First-principles data

FeIn(BO3)2 [R-3], (10-14) surface
functional: r2SCAN+U
ionization potential: 7.07 eV

1T-NiTe₂
functional: vdW-DF-cx
density: 7.87 g/cm³
energy above competing phases: -21 meV/atom
states at Fermi level: 0.55 per eV per atom
lab value: density = 7.72 g/cm³ (melonite)

tetragonal CuHg₂GaSe₄ [I4̄]
functional: r2SCAN+rVV10
density: 7.07 g/cm³
energy above competing phases: 10 meV/atom
cohesive energy: 2.83 eV/atom

monoclinic Y₂ZrO₅ [C2/c], (3 1 0) facet
functional: r²SCAN
semilocal ionisation energy: 6.61 eV
semilocal electron affinity: 2.74 eV

tetragonal Ba₅In₄Bi₅ [P4nc]
functional: r2SCAN+rVV10
energy of formation: -0.85 eV per atom

triclinic Bi₄MnFe₃O₁₂ [P1]
functional: r2SCAN+rVV10
largest atomic moment: 3.74 μB
magnetisation: 0.05 T
lead of parallel spins over the best other order: -212 meV per magnetic atom

monoclinic Ca₂BiMnO₆ [P2₁/c]
functional: r²SCAN
volume: 12.2 Å³ per atom

MoN [P63/mmc], (20-21) surface
functional: PBEsol
surface energy: 2.31 J/m²